Simulation summary

| Crystal | Symmetry | Functional | Remark | Result | measured |
|---|---|---|---|---|---|
| ZrW2N4 | #58 | DFT-r2SCAN | - | density 10.70 g/cc; E_hull (compound itself excluded from the hull) -107 meV atom⁻¹; crystal binding energy relative to isolated atoms 6.89 eV per atom; density of states at the Fermi level 0.04 per eV per atom | - |
| Ga2Se3 | #36 | r²SCAN with independent particles and HSE06's gap | - | spread in the absorption edge across light polarizations 0.96 eV; independent-particle electronic dielectric constant 7.50; theoretical maximum solar cell efficiency for a film 500 nm thick 23.8 %; α(589 nm) 1.84 per μm | Ga2Se3 (phase not stated): electronic permittivity 8.9 |
| Ca2AgCuO4 | #64 | r²SCAN with independent particles and HSE06's gap, where absorption reaches 1 per μm | by direct transitions alone, 0.10 eV above the indirect gap | threshold energy hν for an absorption coefficient of 1 per micron 1.01 eV | - |
| In4GaN5 | #4 | r²SCAN+rVV10 | - | formation energy from the elements -0.2 eV per atom | - |
| Ca3Y3Bi2Te4 | P-3m1 | r²SCAN, with independent particles | - | thin-film extinction coefficient (k) at λ = 248 nm 1.96; film refractive index at 248 nm 2.43 | - |
| ZnI2Cl(11-1) surface | #5 | DFT-r2SCAN | may be polar | γ_surf 0.2 J m-2 | - |
| Ba2HfTiO6 | P4/mmm | DFT-r2SCAN | - | bulk modulus B 174 GPa | - |
| BaRe2C2 | #139 | DFT-r2SCAN | - | calculated band gap Eg 0.0 eV | - |
| MgAl | #187 | DFT-r2SCAN | - | formation energy from the elements 0.1 eV per atom | - |
| Tl5VO5 | P1 | r²SCAN+rVV10 | - | r²SCAN fraction of the positive part of CTE(300 K) compensated by modes with γi < 0 0.00 % | - |
| Nb6N7(02-21) surface | #148 | DFT-PBEsol | - | vacuum work function 3.5 eV | - |
| CuMg2Se6 | P21/c | r²SCAN+rVV10 | - | rigidity modulus 27 GPa; Young's modulus 69 GPa | - |